DFT results

MACE-MPA-0 (machine-learned potential) predicts that V3Mo3Al(010) surface [P-1] (film 11.3 angstroms in thickness) has a surface formation energy of 2.69 J m⁻².
GGA-PBEsol predicts that CoCuIn3(11-20) surface [P3m1] (film 6.6 angstroms in thickness) has a surface formation energy of 1.05 J m⁻².
GGA-PBEsol gives orthorhombic AgInSe2(100) surface (film 3.7 angstroms in thickness) a surface formation energy of 0.30 J m⁻².
GGA-PBEsol predicts that RuWO5(110) surface [Amm2] (film 5.4 angstroms in thickness) has a surface formation energy of 0.61 J m⁻².
r2SCAN meta-GGA predicts that the (100) surface of FePd2Ni5 [I4/mmm] (5.5 Å film) has a surface formation energy of 2.19 J m⁻².
mBEEF gives BiGaO3(001) surface [P21/c] (film 15.1 angstroms in thickness) (remark: doubtful: it includes the strain energy of another functional's geometry) a surface formation energy of 0.42 J m⁻².
HSE06 hybrid DFT gives NbW4Mo(11-20) surface [P3m1] (film 9.0 angstroms in thickness) (remark: doubtful: it includes the strain energy of another functional's geometry) a surface formation energy of 3.49 J m⁻².
r2SCAN meta-GGA gives Cs2SnBr4I2(100) surface [I4/mmm] (film 7.9 angstroms in thickness) a surface formation energy of 0.09 J m⁻².
r²SCAN+rVV10 predicts that Rb2NiBr5(100) surface [I4mm] (film 18.6 angstroms in thickness) (remark: doubtful: it includes the strain energy of another functional's geometry) has a surface formation energy of 0.20 J m⁻².
HSEsol+SOC gives LaIrSbO(100) surface [P4/nmm] (film 6.3 angstroms in thickness) (remark: doubtful: it includes the strain energy of another functional's geometry) a surface formation energy of 1.23 J m⁻².
r²SCAN+SOC predicts that TaW5Mo(010) surface [Fmm2] (film 11.2 angstroms in thickness) (remark: doubtful: it includes the strain energy of another functional's geometry) has a surface formation energy of 3.34 J m⁻².
BEEF-vdW gives Hf2CSb(11-20) surface [P63/mmc] (film 6.8 angstroms in thickness) (remark: doubtful: it includes the strain energy of another functional's geometry) a surface formation energy of 1.81 J m⁻².